Computed values

Calculations on the RuIr (11-20) surface [P-6m2] (8.1 Å thick) with PBEsol yield a surface energy of 3.75 J/m2.
With PBE, we obtain for the (110) surface of Nb [Im-3m] (18.5 Å film) (remark: doubtful: it includes the strain energy of another functional's geometry) a surface energy of 2.06 J/m2. Experiment gives Nb (Im-3m) a mean surface energy of 2.1 J/m² (high temperature, printed temperature unit doubtful).
With LDA, we obtain for the Y2ScInN4 (11-20) surface [R3m] (5.0 Å thick) (remark: doubtful: it includes the strain energy of another functional's geometry) a surface energy of 2.68 J/m2.
With PET-OMAD-S+D3(BJ) (machine-learned potential), we obtain for the Sc2GaN3 (001) surface [I4/mmm] (19.7 Å thick) a surface energy of 1.73 J/m2.
Calculations on the CdAg (11-20) surface [P-6m2] (9.0 Å thick) with MACE-MPA-0 (machine-learned potential) yield a surface energy of 0.65 J/m2.
With PBEsol, we obtain for the AlTaO4 (100) surface [C2/m] (5.8 Å thick) a surface energy of 0.74 J/m2.
With PBEsol, we obtain for the Zr2CN (110) surface [P4/mmm] (13.8 Å thick) a surface energy of 1.67 J/m2.
With PET-OMAD-S (machine-learned potential), we obtain for the Li2Sn5 (100) surface [P4/mbm] (5.1 Å thick) a surface energy of 0.44 J/m2.
Calculations on the Sc2O3 (10-11) surface [R-3c] (4.4 Å thick) with MACE-MPA-0 (machine-learned potential) yield a surface energy of 1.33 J/m2.
With PBEsol, we obtain for the (001) surface of fcc Fe [Fm-3m] (3.5 Å film) (remark: not the ground state; doubtful: it includes the strain energy of another functional's geometry) a surface energy of 2.82 J/m2. When Fe (γ, Fm-3m) is measured, the mean surface energy is 2.1 J/m² (polycrystal).
With PBEsol, we obtain for the BeFeCoSi (110) surface [F-43m] (9.4 Å thick) (remark: doubtful) a surface energy of 2.94 J/m2.
With PBE, we obtain for the L12 TaCo3 (111) surface (6.2 Å thick) (remark: doubtful: it includes the strain energy of another functional's geometry) a surface energy of 2.96 J/m2.